Compound & Symmetry & Case & Method & Result \\
\hline
LaPtAsF & P4/nmm & - & optB88-vdW & electronic density of states near the Fermi level (within about 0.2 eV) 0.826 states/eV per atom \\
TiSn2Se6 & P-31m & - & r²SCAN+D3(BJ) & electronic density of states near the Fermi level (within about 0.2 eV) 0.171 states/eV per atom \\
InSnSb2 & Cmmm & - & mBEEF & electronic density of states near the Fermi level (within about 0.2 eV) 0.577 states/eV per atom; average electron speed at the Fermi level 8.614 10⁵ m/s \\
TiNb7 & P4/mmm & - & r²SCAN+D3(BJ)-ATM & electronic density of states near the Fermi level (within about 0.2 eV) 1.568 states/eV per atom \\
CaYSi2 & Amm2 & - & TPSS & electronic density of states near the Fermi level (within about 0.2 eV) 0.557 states/eV per atom; average electron speed at the Fermi level 3.478 10⁵ m/s \\
V3MoSi2Ge2 & Pmm2 & on the lattice of Ti3MoSi2Ge2 & DFT (PBEsol) & electronic density of states near the Fermi level (within about 0.2 eV) 0.880 states/eV per atom \\
ZrMo2SiC4 & P3m1 & - & TM & electronic density of states near the Fermi level (within about 0.2 eV) 0.325 states/eV per atom \\
AlB2-type ScZn2 & - & (0001) biaxial strain, ε = -2% & HSE06 hybrid DFT & electronic density of states near the Fermi level (within about 0.2 eV) 0.472 states/eV per atom; average electron speed at the Fermi level 6.347 10⁵ m/s; energy difference ΔE with respect to the unstrained lattice 9.920 meV atom⁻¹; mean in-plane normal stress in the tension-positive convention -4.678 GPa \\
NiAlSb & F-43m & - & DFT (PBEsol) & electronic density of states near the Fermi level (within about 0.2 eV) 0.286 states/eV per atom; average electron speed at the Fermi level 6.957 10⁵ m/s \\
WMoSn & I4/mmm & (001) biaxial strain, ε = +1% & HSE12s & electronic density of states near the Fermi level (within about 0.2 eV) 0.235 states/eV per atom; energy difference ΔE with respect to the unstrained lattice 4.426 meV atom⁻¹; mean in-plane normal stress in the tension-positive convention 3.836 GPa \\
CaCo2SiSb & I4mm & (001) biaxial strain, ε = +1.2% & DFT-LDA & electronic density of states near the Fermi level (within about 0.2 eV) 0.714 states/eV per atom \\
γ-Nb4N3 & - & - & DFT-LDA & electronic density of states near the Fermi level (within about 0.2 eV) 0.400 states/eV per atom \\
Sn3Si2 & Imm2 & - & DFT (PBEsol) & electronic density of states near the Fermi level (within about 0.2 eV) 0.077 states/eV per atom \\
Ti3MoAl2 & P-3m1 & - & LDA (VWN) & electronic density of states near the Fermi level (within about 0.2 eV) 0.471 states/eV per atom \\
Y2ZrIn2 & Immm & - & AM05 & electronic density of states near the Fermi level (within about 0.2 eV) 1.145 states/eV per atom \\
Sc2Rh2Zn & Immm & - & HSE06 hybrid DFT & electronic density of states near the Fermi level (within about 0.2 eV) 0.393 states/eV per atom \\
Cu2Co & P-3m1 & - & PBEsol+SOC & electronic density of states near the Fermi level (within about 0.2 eV) 1.050 states/eV per atom; maximum site-projected spin moment 1.439 μB; maximum on-site orbital magnetic moment (absolute value) 0.101 μB \\
La2RuP & Amm2 & - & LDA (VWN) & electronic density of states near the Fermi level (within about 0.2 eV) 0.824 states/eV per atom; average electron speed at the Fermi level 2.793 10⁵ m/s \\
La3As2Se & Immm & - & LAK & electronic density of states near the Fermi level (within about 0.2 eV) 0.300 states/eV per atom \\
BaZnSnSi2 & I-4m2 & - & WC & electronic density of states near the Fermi level (within about 0.2 eV) 0.407 states/eV per atom \\
Ga2AlAsSb2 & I-4m2 & under uniaxial strain of -3% in the [110] direction & HSE06 hybrid DFT & electronic density of states near the Fermi level (within about 0.2 eV) 0.343 states/eV per atom \\
ZrCo2Si2 & I4/mmm & - & DFT (PBEsol) & electronic density of states near the Fermi level (within about 0.2 eV) 0.506 states/eV per atom; Drude ħω_p (rms average over x, y and z) 4.403 eV; intraband plasma energy for polarisation parallel to the basal plane 3.688 eV; c-axis Drude plasma frequency 5.563 eV; ρ × λ (directional average) 12.34 10⁻¹⁶ Ω m²; bulk resistivity × MFP, basal plane 16.28 10⁻¹⁶ Ω m² \\
HfPd2P2 & P-3m1 & - & M11-L & electronic density of states near the Fermi level (within about 0.2 eV) 0.644 states/eV per atom \\
CaIrRuSn2 & I-4m2 & - & HSE06 hybrid DFT & electronic density of states near the Fermi level (within about 0.2 eV) 0.393 states/eV per atom; G_Hill 37.43 GPa; polycrystalline Young's modulus (Hill) 100.1 GPa; elastic constant C11 168.8 GPa; elastic constant C12 61.47 GPa; elastic constant C13 74.30 GPa \\